Calculated properties

- Ga3Sn, film, in (010) orientation,, with a thickness of about 8 Å, orientation given in the ordered crystal's own axes: PBE lattice constant a 4.575 Å, lattice constant b 7.746 Å, mean distance to the nearest neighbour 2.607 Å, height between the outermost atoms 5.188 Å
- ZrMo3Se3Te5 [Pm, No. 6], 2D sheet, 1 monolayer: PBE+D3(BJ) cleavage energy 0.6 J/m²
- InAlSeTe [P3m1]: HSE06 theoretical widest gap near the Fermi level 1.079 eV, theoretical gap between filled and empty levels 1.079 eV
- Al2AsP [P-4m2, No. 115]: PBE+D3(BJ) energy of mixing from AlAs and AlP in the F-43m structure 7.346 meV/atom
- (001)-oriented B1 YN surface, 4.9-Å-thick slab: PBEsol ionization potential 3.0 eV
- In5N2As3 [R3m, No. 160]: PBEsol volume 23 Å³ per atom
- Ta2W4C3N3 [Cm, No. 8]: PBEsol energy of formation -0.6 eV per atom
- MgCd3Zn2S6 [P3m1, No. 156], neutral Zn-site vacancy (VZn) (site 2 of 2), 36-atom supercell, referenced to the pure elements: PBE defect formation energy 4.0 eV
- SiSn [R3m, No. 160], Al incorporated on the Si sublattice (AlSi) (site 5 of 7), 4.76% Al doping: PBE+D3 theoretical gap between filled and empty levels 0.000 eV
- Hf3SSe2Te3 [P3m1], neutral Se vacancy (site 1 of 2), 36-atom cell: rev-vdW-DF2 density of states within about 0.4 eV of the Fermi level 0.363 states/eV per atom
- Si9Ge3N16 [P1, No. 1], C incorporated on the N sublattice (CN) (site 3 of 16), 1 of 16 replaced: MACE-MPA-0 (machine-learned potential) substitution energy 2.7 eV
- CdSnHg2Te2S2 [P4/mmm, No. 123]: PBEsol (remark: doubtful) energy of mixing from CdSnHg2Te4 and CdSnHg2S4 in the P4/mmm structure 28.95 meV/atom